DFT results

Crystal, Symmetry, System, Theory, Remark, Result
ilmenite-type ZnGeO3, R-3, "point defect Ag_Ge, 1 in 8", r2SCAN+D3(BJ), -, total magnetic moment per cell 1 μB; maximum site-projected spin moment 0.386 μB
HfZrIr6B (hafnium zirconium iridium boride), F-43m, -, WC, doubtful: it includes the strain energy of another functional's geometry, ΔH_f -0.84 eV/atom
MgHg4SeTe4, Imm2, "neutral point defect Se_Hg (site 1 of 4), 30-atom cell", LDA, -, calculated width of the largest electronic gap close to E_F 0.606 eV; calculated energy gap between occupied and unoccupied states 0.606 eV
Ta2WMoP4 (tantalum tungsten molybdenum phosphide), P-6m2, "(11-20) surface plane, 4.9 Å film", HSE06, doubtful: it includes the strain energy of another functional's geometry, surface formation energy 2.37 J m-2
(10-10)-oriented intermetallic Y4Ag2ZnAl surface, R-3m, 4.4 Å film, rev-vdW-DF2, -, WF 3.33 eV
(110)-oriented intermetallic Nb4Mo3Cr surface, P4/mmm, 9.0 Å film, HSE06, -, calculated E_g 0.00 eV
Sc10As3Se3, P31m, -, HSE03, -, density of states within about 0.4 eV of the Fermi energy 0.575 states/eV per atom
ZrIrP (zirconium iridium phosphide), Pnma, "(100) surface plane, 16.2 Å film", r2SCAN, -, WF 4.57 eV
Ti3GaC (titanium gallium carbide), C2/m, "point defect Mg_Ti (next to 1 C), 1 in 18", r2SCAN+rVV10, -, substitution energy E_sub 1.25 eV
InGaAl2P4 (indium gallium aluminum phosphide), Pmm2, "point defect Si_Ga, 1 in 4", PET-OMat-S (machine-learned potential), -, substitution energy E_sub 0.71 eV
intermetallic Ir7In, Fm-3m, "neutral point defect V_Ir (next to 12 Ir), 32-atom cell", optB88-vdW, -, density of states within about 0.4 eV of the Fermi energy 0.824 states/eV per atom
Pd3Au, I4/mmm, -, MS-B86bl, -, density of states within about 0.4 eV of the Fermi energy 1.426 states/eV per atom